Simulation summary

At the HSE06 on r2SCAN geometries level, an O atom (neighbours Zn at 2.02 Å (which has 3 O), Zn at 2.03 Å (4 O), In at 2.16 Å (6 O), In at 2.17 Å (6 O); 2.52 Å from the defect) at an O vacancy (charge 0; the missing O was bonded to 1 Ga and 2 Zn; nearest metals Ga at 1.5 Å, Zn at 1.5 Å, Zn at 2.2 Å, Ga at 3.2 Å and Ga at 3.6 Å) in amorphous InGaZnO4 (remark: such values missed their lab check; a learned potential made the glass) shows a ¹⁷O quadrupole coupling C_Q (eQV_zz/h) of -2.88 MHz and an EFG tensor asymmetry of 0.66.